DFT results

When tetragonal P42/nmc Hf₀.₅Zr₀.₅O₂ with Ti substituting 6.25% of the cations (clamped to the polar phase's (001) plane at 0% biaxial strain, in its own lowest orientation, one quasi-random Hf15Zr15Ti2O64 cell) is calculated with r2SCAN+rVV10 (remark: this method missed its lab check), the total energy difference with respect to the Pca2_1 ferroelectric film is 41.5 meV per formula unit. When IrO adsorbed on Ir(111) precovered with 7.8 O per nm² (1.03 nm² cell) is calculated with rev-vdW-DF2, the nearest-neighbour distance from adsorbate Ir to surface Ir is 2.49 Å and the Ir-O bond length of the adsorbed species is 1.70 Å.